cubic Br6 Cs2 Cu1 La1 (space group Fm-3m)
functional: DFT (r2SCAN)
calculated density: 4.47 g/cm^3
E_coh: 3.51 eV/atom

hexagonal Ge6 Rh4 Sr1 (space group P-6m2), wavelength: 633, thickness: 10
functional: PBEsol, from the optical spectrum
ħω_p (Drude): 3.32 eV